Simulation summary

| compound | symmetry | case | functional | ΔE relative to P63mc (form 1) [meV atom⁻¹] |
|---|---|---|---|---|
| wurtzite zinc(II) sulfide | P6_3mc | wurtzite starting geometry | r²SCAN | 2.20 |
| 2H-silicon carbide | P6_3mc | wurtzite starting geometry | PET-OMAD-S (machine-learned potential) | 3.80 |